{"compound": "antiparallel bilayer of CdI2-type CaCl2 sliding from AbC AcB to AbC BaC stacking", "system": "site order: bottom to top, uppercase = anion", "method": "rev-vdW-DF2", "remark": "not checked against measurements", "lattice constant (fixed at the lone layer's) [Å]": 4.076, "change in the electrostatic potential step (vacuum above minus below) [mV]": 136.4, "switchable 2D polarization (half the magnitude of the change in the vertical dipole per area) [pC/m]": 0.604, "peak interlayer shear stress [MPa]": 235, "2D elastic constant C11 of one layer [N/m]": 26.3, "2D elastic constant C12 of one layer [N/m]": 4.8}
{"compound": "monoclinic ZrO2", "space_group": "P21/c", "system": "Cl on O's site next to La on Zr's site, charge -1, spin 1/2, on the O site with 3 Zr at a mean 2.09 Å, about C1 symmetry, nucleus: La with 6 O at 2.24 to 2.47 Å and 1 Cl at 2.78 Å, part of the defect, 3.66 Å from the atom with the most spin", "method": "r2SCAN on HSE06 geometries", "net spin on the atom (in its Voronoi cell) [electrons]": 0.003}
{"compound": "GaAlSb2", "space_group": "P-4m2", "system": "Ni on Al's site, an ordered alloy", "method": "DFT-HSE06", "distance from the Ni atom to its nearest neighbour, Sb (charge 0) [Å]": 2.56, "displacement of the Ni atom from the lattice site (charge 0) [Å]": 0.12, "distance from the Ni atom to its nearest neighbour, Sb (charge -1) [Å]": 2.56, "displacement of the Ni atom from the lattice site (charge -1) [Å]": 0.12, "distance from the Ni atom to its nearest neighbour, Sb (charge -2) [Å]": 2.52, "displacement of the Ni atom from the lattice site (charge -2) [Å]": 0.08}
{"compound": "amorphous In2O3", "system": "O atom (of a hydroxyl; neighbours In at 2.22 Å (which has 6 O), In at 2.25 Å (6 O), In at 2.27 Å (6 O); H at 0.985 Å; 0.98 Å from the defect) at interstitial H (charge +1; as a hydroxyl; nearest metals In at 2.4 Å, In at 2.7 Å, In at 2.8 Å, In at 2.9 Å and In at 3.7 Å)", "method": "r2SCAN with half a core hole", "remark": "such values missed their lab check; a learned potential made the glass", "shift of the onset of the O K-edge absorption (relative to the same atom without the defect) [eV]": 2.30, "shift of the centroid of the O K-edge absorption (relative to the same atom without the defect) [eV]": 1.37}
{"compound": "Cu", "space_group": "Fm-3m", "system": "ordered alloy with Ru on 1 of 16 Cu sites, neutral Cu15Ru cell of symmetry Im-3m, in tension along [110], other stresses relaxed", "method": "DFT-r2SCAN", "remark": "run without spin, though a magnetic state lies lower at the highest stress", "true tensile stress (at 10% tensile strain) [GPa]": 3.89}
{"compound": "oxygen vacancy with 2 incorporated fluorine atoms near the interface of amorphous HfO2 on amorphous SiO2", "system": "0.8 Å into the a-SiO2 from interface 1", "method": "HISS", "remark": "one site in one model; not checked against measurements", "passivation reaction energy (negative if exothermic) exchanging atoms with F2 molecules (Fermi level at mid-gap of amorphous HfO2) [eV]": -7.84, "passivation reaction energy (negative if exothermic) from 2 HF, releasing H2 (Fermi level at mid-gap of amorphous HfO2) [eV]": -1.76}
{"compound": "near-interface germanium interstitial in HfO2/SiO2/strained Si0.75Ge0.25(001) (lattice-matched in plane to Si)", "system": "2.3 Å into the amorphous SiO2 from interface 4, the lower (001) face of Si0.75Ge0.25 against SiO2, bonded to 3 O at charge +2, bonded to 1 H + 1 O + 1 Si at charge 0", "method": "DFT-HSE06", "remark": "one site in one model; one charge is only metastable; the defect moves or rebonds away from this site; this method missed its lab check", "transition level above valence band of Si0.75Ge0.25 (+2/0) [eV]": -0.43, "transition level below conduction band of Si0.75Ge0.25 (+2/0) [eV]": 1.35, "transition level above valence band of amorphous HfO2 (+2/0) [eV]": 3.07, "transition level below conduction band of amorphous HfO2 (+2/0) [eV]": 2.48, "transition level above valence band of amorphous SiO2 (+2/0) [eV]": 3.68, "transition level below conduction band of amorphous SiO2 (+2/0) [eV]": 3.80}
{"compound": "Ag monomer on bare RuAl(110)", "method": "rev-vdW-DF2", "remark": "the same calculation in r2SCAN+rVV10 missed its lab check on barriers", "hopping diffusion barrier in the easiest direction [eV]": 0.234}
{"compound": "2H-MoTe2 (P63/mmc) with a substitutional Re_Mo density of 2.6×10²⁰ cm⁻³ (2% of the Mo sublattice)", "system": "bulk layered host, neutral dopants in periodic supercell geometry, lattice held at undoped r2SCAN+rVV10 values, site sym. mm2, w/o SOC", "method": "r2SCAN on r2SCAN+rVV10 geometries", "remark": "not checked against measurements; another form is close in energy, and other methods may prefer it", "calculated mean energy of the majority-spin impurity band in the gap (above the valence band edge) [eV]": 0.52, "calculated bottom of the majority-spin impurity band in the gap (above the valence band edge) [eV]": 0.48, "calculated top of the majority-spin impurity band in the gap (above the valence band edge) [eV]": 0.53, "filling of the majority-spin impurity band in the gap [%]": 100, "share on Re of the majority-spin impurity band in the gap [%]": 25, "share on Re's neighbors of the majority-spin impurity band in the gap [%]": 10}
{"compound": "amorphous InGaZnO4 of low density (4.75 g/cm³)", "system": "Zn atom (bonded to 4 O; 2.49 Å from the defect) at an O vacancy (charge 0; the missing O was bonded to 2 In and 1 Ga; nearest metals In at 1.5 Å, Ga at 1.7 Å, Zn at 2.5 Å, In at 2.7 Å and Ga at 3.0 Å)", "method": "LAK on r2SCAN geometries", "remark": "such values missed their lab check; a learned potential made the glass; includes a lasting rearrangement of the glass; the sign means little, as η is near 1", "quadrupole coupling C_Q of ⁶⁷Zn [MHz]": -16.2}
{"compound": "Nb at the coincidence interface of Mo(110) with two sheets of graphene", "system": "one solute atom per 1.12 nm², matched at 16:22 surface cells, rotated by 6.2°, graphene strained by -0.1% and -2.6%", "method": "r2SCAN+rVV10", "remark": "the same calculation in r2SCAN missed its lab check; an idealized interface, with no sites tried inside the graphene", "Rice-Wang change in the work of separation per solute atom (negative if embrittling) (solute on the graphene fracture surface) [eV]": 6.52, "change in the work of separation per area (solute on the graphene fracture surface) [J/m²]": 0.93}
{"compound": "silicon substituting for aluminum together with added hydrogen near the amorphous Al2O3/amorphous InGaZnO4 interface", "system": "0.9 Å into the a-Al2O3 from interface 1", "method": "DFT-HSE06", "remark": "one site in one model", "net spin moment (charge state 0) [μB]": 0.00}
{"compound": "O_i near the Al2O3/4H-SiC(0001) interface", "system": "0.4 Å into the amorphous Al2O3 from interface 2, the C face, (000-1), of 4H-SiC against Al2O3, bonded to 1 C + 2 Si at charge +2, bonded to 1 Al + 1 C at charge -2", "method": "TASK", "remark": "one site in one model; shallow levels aren't counted; includes a wider rearrangement of the stack; involves a charge that breaks a bond of the interface's own", "stable charge with the Fermi level at the VBM of 4H-SiC [e]": 0.00, "stable charge with the Fermi level at the CBM of 4H-SiC [e]": -2}
{"compound": "the gas-phase oxidative addition Ru(cod)(CO)2 + SiH2Cl2 → RuH(SiHCl2)(cod)(CO)2", "system": "cod: 1,5-cyclooctadiene", "method": "ωB97M-V//ωB97X-D3(BJ)", "remark": "this method missed its lab check on activation energies", "activation enthalpy at 298 K (from separated reactants, singlet path) [kJ/mol]": -15.3}
{"compound": "Hg-doped InAs (F-43m, 2.8×10²⁰ cm⁻³, 1.56% of In sites substituted)", "system": "non-SOC calculation, ordered array of charge-neutral dopants, undoped r2SCAN+rVV10 cell parameters", "method": "DFT-r2SCAN", "remark": "not checked against measurements", "Fermi level below the valence band edge [eV]": 0.111, "Fermi level below the conduction band edge [eV]": 0.192}
{"compound": "hydroxylated monoclinic HfO2(-111), with 2.3 terminal OH, 2.3 bridging OH and 2.3 H2O per nm²", "system": "O atom (bonded to Ru, and to Hf of the surface) of intact adsorbed RuO4, coverage 0.76 per nm²", "method": "r2SCAN ΔSCF on r2SCAN+rVV10 geometries", "remark": "its lab check passed, but had no case like this; a bond of the surface opens", "initial-state part of the O 1s shift (relative to the substrate's own line) [eV]": 1.42}
{"compound": "clean (110) surface of molybdenum", "system": "one impact of a neutral 50 eV Ar atom, incident angle 75° (0° = normal), undeflected path 1.83 Å from one Mo and 1.43 Å from a second, both in the top layer, sample at 0 K, depths referenced to the topmost host atom, negative outward", "method": "r2SCAN molecular dynamics", "remark": "one trajectory, not a mean", "gain in potential energy (at 0.8 fs) [eV]": -0.03, "gain in potential energy (at 5 fs) [eV]": -0.03, "gain in potential energy (at 9.2 fs) [eV]": -0.03, "gain in potential energy (at 13.4 fs) [eV]": -0.02, "gain in potential energy (at 17.6 fs) [eV]": -0.01, "gain in potential energy (at 21.8 fs) [eV]": -0.01}
{"compound": "ZrN (zirconium(III) nitride)", "space_group": "Fm-3m", "system": "under hydrostatic tension", "method": "DFT-r2SCAN", "stiffness of the softest long-wavelength acoustic wave (at 4% mean linear strain) [GPa]": 105.6, "stiffness of the softest long-wavelength acoustic wave (at 6% mean linear strain) [GPa]": 68.3}
{"compound": "reaction of Mo(CH3O)Cl3 with CH3OH to form Mo(CH3O)2Cl2 and HCl in the gas phase", "method": "transition-state theory with Eckart tunneling on PW6B95-D3(BJ)//ωB97X-D3(BJ)", "remark": "the same calculation in ωB97M-V missed its lab check on rates; overstated, as the saddle lies below the reactants", "log10 of the rate constant in cm³ molecule⁻¹ s⁻¹ (100 °C, high-pressure limit)": -14.3, "log10 of the rate constant in cm³ molecule⁻¹ s⁻¹ (200 °C, high-pressure limit)": -14.4, "log10 of the rate constant in cm³ molecule⁻¹ s⁻¹ (300 °C, high-pressure limit)": -14.4, "log10 of the rate constant in cm³ molecule⁻¹ s⁻¹ (400 °C, high-pressure limit)": -14.4}
{"compound": "Si3Ge (P-4m2) with As on 1.04% of the Si sites (3.8×10²⁰ cm⁻³)", "system": "ordered alloy, periodic array of neutral dopants, site beside 2 Si and 2 Ge, at the undoped r2SCAN lattice, site symmetry mm2, no spin-orbit coupling", "method": "HSE06 on r2SCAN geometries", "remark": "not checked against measurements; another form is close in energy, and other methods may prefer it; the sampled k-points may miss some valleys", "Fermi level above the conduction band edge (undoped host with as many electrons in jellium) [eV]": 0.301}
{"compound": "amorphous In-Ga-Zn oxide (In:Ga:Zn = 2:1:3)", "system": "O atom (bonded to 2 In and 1 Zn at 1.97 to 2.13 Å), defect-free, quenched sample 6", "method": "DFT-r2SCAN", "remark": "such values missed their lab check; a learned potential made the glass", "quadrupole coupling C_Q of ¹⁷O [MHz]": 5.70, "field-gradient asymmetry η": 0.28}
{"compound": "In_Al at the (211) twin boundary in θ-CuAl2", "system": "one segregated atom for every 0.74 nm² of boundary", "method": "RPBE", "remark": "not checked against measurements", "segregation energy from a substitutional site in bulk CuAl2 (negative if bound) (most stable site) [eV]": -0.18}
{"compound": "beta-Ga2O3", "space_group": "C2/m", "system": "interstitial C, charge +1, spin 1/2, about C1 symmetry, nucleus: Ga with 3 O at 1.82 to 1.86 Å and 1 C at 1.89 Å, 1.89 Å from the atom with the most spin", "method": "r2SCAN on HSE06 geometries", "remark": "this charge is never the stable one; the sign means little, as η is near 1", "quadrupole coupling eQVzz/h of ⁶⁹Ga [MHz]": -33.1}
{"compound": "self-trapped holes (a peroxide at charge +2) in amorphous In-Ga oxide (In:Ga = 1:5)", "system": "mean over sites at the top of the valence band, Fermi level at the conduction band minimum, against the perfect film", "method": "DFT-HSE06", "remark": "a learned potential made the glass; not checked against measurements, and a related check on crystals missed", "formation energy (charge +2) [eV]": 4.23}